1. In3AlN3As in Pm: r2SCAN+rVV10 volume 16.5 Å^3/atom
2. Ag3RhMg4 in P4/mmm: r2SCAN+rVV10 volume 16.9 Å^3/atom
3. InAuSSe in Cm: DFT-PBEsol volume 25.9 Å^3/atom
4. Ti2ZrSiO8 in Cmmm: rigid-ion Morse (force field) volume 10.5 Å^3/atom
5. CuAg4Mg5 in P4/mmm: DFT-r2SCAN volume 17.4 Å^3/atom
6. AuMoZr2 in P4/mmm: DFT-r2SCAN volume 19.2 Å^3/atom
7. Ni3Rh4Ge in I4/mmm: DFT-PBEsol volume 12.4 Å^3/atom
8. IrRuO4 in I41md: HISS volume 10.2 Å^3/atom
9. Zn5HgTe6 in P31m: MACE-MPA-0+D3(BJ) (machine-learned potential) volume 29.7 Å^3/atom
10. AgY2Se in Cmcm: PET-OMAD-S (machine-learned potential) volume 23.6 Å^3/atom
11. PtPd3Fe in Cm: DFT-PBEsol volume 14.2 Å^3/atom
12. V2TiN in P4/nmm: DFT-PBEsol volume 11.4 Å^3/atom
13. Ir6ZrHf2Sc3 in Cmmm: DFT-r2SCAN volume 17.1 Å^3/atom
14. NaBa2O6I in Fm-3m: DFT-HSE06 volume 14.5 Å^3/atom
15. Mo6Ta5Zr in Immm: PET-OMat-S (machine-learned potential) volume 17.1 Å^3/atom
16. Sn2Cs4BrCl3I4 in C2/m: DFT-HSE06 volume 44.8 Å^3/atom